First-principles data

We ran DFT (r2SCAN) on monoclinic BaCu6STe6 in P2 and found that its elastic stiffness C44 is 28.9 GPa, its elastic stiffness C55 is 33.6 GPa, its elastic stiffness C66 is 29.4 GPa, its elastic stiffness C15 is 1.0 GPa, its elastic stiffness C25 is -1.0 GPa and its elastic stiffness C35 is 2.8 GPa. When tetragonal Rh2YZn in P4/mmm is calculated with DFT (r2SCAN), the elastic stiffness C11 is 193 GPa, the elastic stiffness C12 is 109 GPa, the elastic stiffness C13 is 121 GPa, the elastic stiffness C33 is 191 GPa, the elastic stiffness C44 is 65.2 GPa and the elastic stiffness C66 is 88.8 GPa. When monoclinic Ag2AsCu2O6 in C2/m is calculated with DFT (r2SCAN), the elastic stiffness C11 is 193 GPa, the elastic stiffness C12 is 87.3 GPa, the elastic stiffness C13 is 39.0 GPa, the elastic stiffness C22 is 234 GPa, the elastic stiffness C23 is 40.5 GPa and the elastic stiffness C33 is 236 GPa. When orthorhombic FeLaSi2 in Cmcm is calculated with DFT (r2SCAN), the elastic stiffness C11 is 172 GPa, the elastic stiffness C12 is 54.3 GPa, the elastic stiffness C13 is 59.6 GPa, the elastic stiffness C22 is 160 GPa, the elastic stiffness C23 is 65.5 GPa and the elastic stiffness C33 is 177 GPa. When Sc2Pt2Al3Si in Cm is calculated with DFT (r2SCAN), the elastic stiffness C44 is 103 GPa, the elastic stiffness C55 is 76.8 GPa, the elastic stiffness C66 is 65.1 GPa, the elastic stiffness C15 is 1.2 GPa, the elastic stiffness C25 is 4.1 GPa and the elastic stiffness C35 is 6.0 GPa. We ran r2SCAN+rVV10 on cubic La6S8Y in Fm-3m and found that its elastic stiffness C11 is 178 GPa, its elastic stiffness C12 is 24.7 GPa and its elastic stiffness C44 is 26.0 GPa. We ran DFT (r2SCAN) on monoclinic Ca2Co4Ga2La in C2/m and found that its elastic stiffness C11 is 96.1 GPa, its elastic stiffness C12 is 30.4 GPa, its elastic stiffness C13 is 42.8 GPa, its elastic stiffness C22 is 140 GPa, its elastic stiffness C23 is 52.0 GPa and its elastic stiffness C33 is 131 GPa. We ran r2SCAN+rVV10 on triclinic C24H27N3O8SZn in P1 and found that its elastic stiffness C44 is 19.0 GPa, its elastic stiffness C55 is 7.6 GPa, its elastic stiffness C66 is 9.0 GPa, its elastic stiffness C14 is 0.7 GPa, its elastic stiffness C15 is 0.7 GPa and its elastic stiffness C16 is 2.4 GPa.